Ir2PdNiSi3Ge [Pm]
functional: MACE-MPA-0 (machine-learned potential)
shear modulus (Hill average): 72.78 GPa
Young's modulus (Hill average): 191.5 GPa
highest zone-centre vibration of the computed cell: 392.0 cm⁻¹
energy of mixing from Ir2PdNiSi4 and Ir2PdNiGe4 in the Pm structure: 11.33 meV/atom
Poisson's ratio (Hill average): 0.315
longitudinal speed of sound in a polycrystal: 5.146 km/s

SnO2 [I4/m], (100) surface, 16.0 Å film
functional: PBEsol+D3(BJ)
ionization potential: 7.09 eV
expt.: SnO2 (P42/mnm): ionisation energy 8.6 eV